crystal, symmetry, case, theory, result
WTi₂VC₄ (010) surface, "C2/m, #12", film thickness 4.5 Å, DFT-r2SCAN, mean distance to the nearest neighbour 2.054 Å; distance between the film's outermost nuclei 3.142 Å; shortest distance between two atoms 2.007 Å
B-tantalum(V) oxide (001) surface, -, film thickness 13.4 Å, DFT-HSE06, mean distance to the nearest neighbour 1.871 Å; distance between the film's outermost nuclei 14.61 Å; shortest distance between two atoms 1.727 Å
VNbCSn (112̄0) surface, "P6̄m2, #187", film thickness 6.3 Å, DFT-r2SCAN, mean distance to the nearest neighbour 2.238 Å; distance between the film's outermost nuclei 5.497 Å; shortest distance between two atoms 1.951 Å
Sr₄Ca₃ (101) surface, "I4/mmm, #139", film thickness 9.1 Å, DFT-r2SCAN, mean distance to the nearest neighbour 3.977 Å; distance between the film's outermost nuclei 8.513 Å; shortest distance between two atoms 3.854 Å
IrSbP (010) surface, "P2₁/c, #14", film thickness 6.2 Å, DFT-r2SCAN, mean distance to the nearest neighbour 2.376 Å; distance between the film's outermost nuclei 4.773 Å; shortest distance between two atoms 2.258 Å
AgCuO₂ (010) surface, "P2₁/c, #14", film thickness 4.9 Å, DFT-r2SCAN, mean distance to the nearest neighbour 1.883 Å; distance between the film's outermost nuclei 3.586 Å; shortest distance between two atoms 1.778 Å
Ag₇Cu₃ (110) surface, "P4/mmm, #123", film thickness 8.1 Å, DFT-r2SCAN, mean distance to the nearest neighbour 2.679 Å; distance between the film's outermost nuclei 6.185 Å; shortest distance between two atoms 2.404 Å
PbCdSnTe3, Imm2, "(100) surface, 6.6 Å film", DFT-r2SCAN, mean distance to the nearest neighbour 3.028 Å; distance between the film's outermost nuclei 4.545 Å; shortest distance between two atoms 2.969 Å
NbPd2, -, "(010) film, about 10 Å thick, with Pt for the outermost Pd", DFT-PBEsol, mean distance to the nearest neighbour 2.717 Å; height between the outermost atoms 7.857 Å; distance from a replaced site to the nearest atom of the rest of the film 2.701 Å
Ir₂CoGe₄ (001) surface, "C2/m, #12", film thickness 11.1 Å, DFT-r2SCAN, mean distance to the nearest neighbour 2.364 Å; distance between the film's outermost nuclei 8.612 Å; shortest distance between two atoms 2.337 Å
MoRuGe₄ (100) surface, "P2₁/m, #11", film thickness 6.3 Å, DFT-r2SCAN, mean distance to the nearest neighbour 2.556 Å; distance between the film's outermost nuclei 5.311 Å; shortest distance between two atoms 2.499 Å
LaO₃ (001) surface, "Cmcm, #63", film thickness 6.2 Å, DFT-r2SCAN, mean distance to the nearest neighbour 1.804 Å; distance between the film's outermost nuclei 4.191 Å; shortest distance between two atoms 1.319 Å
Pd₆SnTe₂ (101̄0) surface, "P6̄2m, #189", film thickness 19.3 Å, DFT-PBEsol, mean distance to the nearest neighbour 2.667 Å; distance between the film's outermost nuclei 17.37 Å; shortest distance between two atoms 2.584 Å
CsCl-type CaHg (110) surface, -, film thickness 10.5 Å, DFT-r2SCAN, mean distance to the nearest neighbour 3.207 Å; distance between the film's outermost nuclei 8.045 Å; shortest distance between two atoms 3.191 Å
Na₂AgAsS₄ (100) surface, "I4̄, #82", film thickness 3.5 Å, DFT-HSE06, mean distance to the nearest neighbour 2.378 Å; distance between the film's outermost nuclei 2.655 Å; shortest distance between two atoms 2.151 Å
YBiSe (100) surface, "P4/nmm, #129", film thickness 8.4 Å, DFT-r2SCAN, mean distance to the nearest neighbour 2.871 Å; distance between the film's outermost nuclei 7.026 Å; shortest distance between two atoms 2.719 Å